bare (0001)-oriented ruthenium surface, Cl atom (bonded to Si, and to Ru of the surface; one of 2 alike) of intact adsorbed SiMeCl3, at a coverage of 0.99/nm² | r²SCAN on r²SCAN+rVV10 geometries (remark: at best metastable, as a reacted form is lower) | Bader charge of Cl (ground state): -0.73 e | Bader charge of Cl (with the core hole, counting its charge): -0.14 e | adsorbate's gain of Bader electrons with the core hole (which overstates the charge transfer): 0.47
β-Si3N4(0001) with 6.0 NH2 and 6.0 NH per nm², Cl atom (in BClH3N2; bonded to B; accepting an H bond from N) of the adsorbed product of the step N-BCl2* + N2H4 → N-BCl(NHNH2)* + HCl (earlier: BCl3 binds at N-H and loses Cl as HCl), coverage 0.67 per nm² | r²SCAN on r²SCAN+rVV10 geometries (remark: the product may have lower forms) | Bader charge of Cl (ground state): -0.75 e | Bader charge of Cl (with the core hole, counting its charge): 0.02 e | adsorbate's gain of Bader electrons with the core hole (which overstates the charge transfer): 0.17
bare CoSi2(111), ending in a Si-Co-Si trilayer, Cl atom (bonded to Mo) of intact adsorbed MoOCl4, coverage 0.91 per nm² | r²SCAN on r²SCAN+rVV10 geometries (remark: partly dissociated, with a bond stretched by over 18%; at best metastable, as a reacted form is lower; a charge-transfer final state, so the main line may lie higher) | Bader charge of Cl (with the core hole, counting its charge): 0.02 e | adsorbate's gain of Bader electrons with the core hole (which overstates the charge transfer): 0.85
HfC (Fm-3m), Cl migration by the interstitial mechanism, at rest Cl takes a site of C and pushes that atom out, at the highest saddle for diffusion in three dimensions, Cl next to 4 C and 3 Hf | r²SCAN | Bader charge of Cl: -0.62 e | Bader volume of Cl: 12.0 Å³
bare GaN(10-10), Cl atom (in Cl4Si2; bonded to Si; one of 2 alike) of reacted Si2Cl6 (split into Cl4Si2 (on Ga and N) and 2 × Cl (on Ga)), coverage 1.01 per nm² | r²SCAN on r²SCAN+rVV10 geometries (remark: other products may be lower) | Bader charge of Cl (ground state): -0.72 e | Bader charge of Cl (with the core hole, counting its charge): 0.02 e | adsorbate's gain of Bader electrons with the core hole (which overstates the charge transfer): 0.25 | range of the initial-state Cl 2p3/2 shifts over the like atoms (highest less lowest): 0.11 eV
bare bixbyite In2O3(111), Cl atom (bonded to 2 In of the surface) of reacted SiH2Cl2 (split into ClH2Si (on O) and Cl (on In)), coverage 0.56 per nm² | r²SCAN on r²SCAN+rVV10 geometries (remark: other products may be lower) | Bader charge of Cl (ground state): -0.67 e | Bader charge of Cl (with the core hole, counting its charge): 0.03 e | adsorbate's gain of Bader electrons with the core hole (which overstates the charge transfer): 0.28
(101) face of alpha-cristobalite SiO2 with 2.4 O-bound trimethylsilyl groups and 2.4 OH groups per square nanometre, Cl atom (bonded to Nb; Cl-Nb 2.27 Å) of intact adsorbed NbCl5, at a coverage of 0.61/nm² | r²SCAN on r²SCAN+rVV10 geometries (remark: one of several forms of this termination) | Bader charge of Cl (ground state): -0.46 e | Bader charge of Cl (with the core hole, counting its charge): 0.12 e | adsorbate's gain of Bader electrons with the core hole (which overstates the charge transfer): 0.15
hydroxylated (001) surface of monoclinic HfO2 with 7.6 bridging OH groups per nm², Cl atom (in Cl5Si2; bonded to Si; Cl-Si 2.04 Å; one of 2 alike) of the adsorbed product of the step O-H* + Si2Cl6 → O-Si(SiCl3)Cl2* + HCl (SiCl3 = trichlorosilyl), at a coverage of 0.95/nm² | r²SCAN on r²SCAN+rVV10 geometries (remark: the product may have lower forms) | Bader charge of Cl (ground state): -0.73 e | Bader charge of Cl (with the core hole, counting its charge): 0.02 e | adsorbate's gain of Bader electrons with the core hole (which overstates the charge transfer): 0.16 | range of the initial-state Cl 2p3/2 shifts over the like atoms (highest less lowest): 0.21 eV